{"compound": "hydroxylated monoclinic HfO2(-111), with 2.3 terminal OH and 2.3 bridging OH per nm²", "system": "surface Hf atom (bonded to 6 O, and to O of the adsorbate; 1.6 Å below the adsorbate-free surface's top heavy atom; one of 2 alike) beside intact adsorbed SiPh(OMe)3, coverage 0.76 per nm²", "method": "r2SCAN ΔSCF on r2SCAN+rVV10 geometries", "remark": "its lab check passed, but had no case like this; less sure for a transition metal in a compound", "XPS chemical shift of Hf 4f7/2 from the substrate component [eV]": 0.14, "ΔBE_initial(Hf 4f7/2) vs. substrate peak [eV]": 0.04, "final-state (screening) contribution to the Hf 4f7/2 binding energy shift from the substrate line [eV]": 0.10}